First-principles data

paralstonite BaCa(CO3)2 by r2SCAN meta-GGA => Ca quadrupolar coupling constant C_Q (absolute value) 1.20 MHz, highest pure quadrupole resonance frequency of calcium 0.239 MHz
Na3MnV2Se6 (space group C2/m) by r2SCAN meta-GGA => V quadrupolar coupling constant C_Q (absolute value) 2.39 MHz, highest pure quadrupole resonance frequency of vanadium 0.474 MHz
Rb2SrNb6Cl18 (space group R-3) by r2SCAN+rVV10 => Sr quadrupolar coupling constant C_Q (absolute value) 1.88 MHz, highest pure quadrupole resonance frequency of strontium 0.314 MHz, electric field gradient V_zz at Nb -8.51 ×10²¹ V/m², η of the EFG at Nb 0.03, Nb quadrupolar coupling constant C_Q (absolute value) 65.8 MHz, highest pure quadrupole resonance frequency of niobium 11.0 MHz
NaNbS6 (space group Cc) by r2SCAN meta-GGA => Nb quadrupolar coupling constant C_Q (absolute value) 26.4 MHz, highest pure quadrupole resonance frequency of niobium 4.19 MHz
Fr2RaNb2O7 (space group C2/m) by r2SCAN meta-GGA => Nb quadrupolar coupling constant C_Q (absolute value) 93.4 MHz, highest pure quadrupole resonance frequency of niobium 15.5 MHz
C4H14N2O6P2Zn2 (space group P2_1/c) by r2SCAN+rVV10 => Zn quadrupolar coupling constant C_Q (absolute value) 11.3 MHz, highest pure quadrupole resonance frequency of zinc 3.10 MHz, electric field gradient V_zz at P -0.82 ×10²¹ V/m², η of the EFG at P 0.71
Fe8Co2Ge (space group C2/m) by r2SCAN meta-GGA => Ge quadrupolar coupling constant C_Q (absolute value) 21.8 MHz, highest pure quadrupole resonance frequency of germanium 3.59 MHz
Ti4ZnN2 (space group Cmcm) by r2SCAN meta-GGA => N quadrupolar coupling constant C_Q (absolute value) 0.244 MHz, highest pure quadrupole resonance frequency of nitrogen 0.215 MHz